{"compound": "clean AlAs(110)", "system": "reaction Ga(C2H5)3(g) → Ga(C2H5)2* + C2H5* (dissociative adsorption; Ga(C2H5)2 goes to the As atom and C2H5 to the Al atom) at two bonded surface atoms (bare Al and bare As), 1.36 nm² cell", "method": "r2SCAN+rVV10", "bond distance of the new Ga-As bond in the product state [Å]": 2.41, "bond distance of the new C-Al bond in the product state [Å]": 1.98}